Computed values

compound  symmetry  case  method  remark  formation energy relative to that of W's most stable site (extreme Ni-rich limit, where a native defect costs no energy) [eV]
NiSi2  Fm-3m  interstitial W  RPBE  not checked against measurements; the real crystal may never be dilute in its defects  0.12